DFT results

r²SCAN gives an O atom (bonded to 1 In, 1 Ga and 1 Zn; 2.83 Å from the defect) at an O vacancy holding one H (charge +1; as H on metal; the missing O was bonded to 2 In, 1 Ga and 1 Zn; nearest metals Ga at 1.7 Å, In at 2.4 Å, Zn at 2.6 Å, In at 2.8 Å and Zn at 3.2 Å) in amorphous InGaZnO4 (remark: such values missed their lab check; a learned potential made the glass) a quadrupole coupling C_Q of ¹⁷O of 5.08 MHz and a field-gradient asymmetry η of 0.20.